First-principles data

Within ωB97X-D3(BJ), the gas-phase protolysis W(NH2)2Cl4 + NH3 → W(NH2)3Cl3 + HCl is found to have a W-N bond length in the first product (bond formed by the reaction) of 1.93 angstrom, a W–N Mayer bond order in the first product (new bond) of 1.35, a net atomic charge of W in the first product by Hirshfeld partitioning of 0.64 e, a new H–Cl bond length in the second product of 1.28 angstrom and a MBO(H–Cl) for the new bond in the second product of 0.99.

the gas-phase ligand exchange W((CH3)3CN)2(N(CH3)2)2 + Si2H6 → WH((CH3)3CN)2(N(CH3)2) + CH3N(CH3)SiH2SiH3 was studied in ωB97X-D3(BJ), where its length of the reacting W–N bond in the first reactant equals 1.97 angstrom, its MBO(W–N) for the reacting bond in the first reactant equals 1.06, its Hirshfeld stockholder charge of the first reactant's tungsten atom equals 0.65 e, its Si–H bond length (reacting bond, second reactant) equals 1.49 angstrom, its MBO of the reacting Si–H bond in reactant 2 equals 0.95 and its Hirshfeld charge q(Si) at the reaction centre of the second reactant equals 0.2 e.

Within B3LYP-D4/C-PCM, the first transition state in the aqueous cleavage of the W-N bond of WO2(OH)-NHWO2OH (a cluster model of the oxidised surface of a nitride of W) by HO2⁻ (keeping its O-O bond) (3 further explicit waters, etchant at 1 mol/L, a path on which the metal first binds the new group; at this point: W-O forms) is found to have a d(W–N) for the bond to the leaving group of 2.045 angstrom, an imaginary frequency magnitude of 59 cm⁻¹, a bond-forming W–O distance of 2.977 angstrom and an angle between the forming bond and the leaving-group bond of 70 deg.

TS2 of HF-mediated W-N bond scission in aqueous solution for the WO<sub>2</sub>(OH)-NHWO<sub>2</sub>OH cluster (oxidised W nitride surface model) (3 further explicit waters, etchant at 1 mol/L, a path on which the metal first binds the new group; at this point: W-N breaks and H transfer) was studied in B3LYP-D4/C-PCM, where its d(W–N) for the bond to the leaving group equals 2.432 angstrom and its imaginary frequency magnitude equals 208 cm⁻¹.